Compound & Space group & System & Functional & Remark & Result \\
\hline
RhTe$_{6}$Cl$_{3}$ & R$\bar{3}$c, No. 167 & neutral tellurium monovacancy, 40 atoms/cell & r²SCAN+D3(BJ) & - & mean outward shift of the defect site's first shell of neighbours -0.269 Å; largest shift of a host atom 0.878 Å \\
CaRhCu$_{4}$ & F$\bar{4}$3m, No. 216 & neutral rhodium monovacancy, 24-atom host supercell, chemical potentials taken from the elemental phases & HSE06 hybrid DFT & doubtful: it includes the strain energy of another functional's geometry & formation energy 1.01 eV \\